zinc-blende GaAs (space group F-43m), W on Ga's site, charge 0, spin 1/2, about D2d symmetry, nucleus: As with 4 Ga at 2.45 to 2.46 Å, 4.7 Å from the atom with the most spin, mean of 4 alike; DD-PBE0 on HSE06 geometries (remark: the ground state is unsure; the isotropic part lacks core polarization); isotropic ⁷⁵As hyperfine coupling a: 5.54 MHz; axial ⁷⁵As hyperfine coupling b (A∥ = a + 2b): 0.64 MHz